DFT results

formula & case & functional & remark & IE from the bulk valence band edge (two-face mean) [eV] \\
\hline
a free-standing (100) film of 6 cation layers cut from antipolar orthorhombic (Pbca) Hf0.5Zr0.5O2 & indexed on a 10.0 × 5.2 × 5.1 Å cell, Hf and Zr in alternate planes, with 1 HF taken up on each face per 27 Å² cell & r2SCAN+rVV10 & the same calculation in HSE06 missed its lab check; sensitive to the arrangement of H; the k-mesh can miss a band edge & 8.24 \\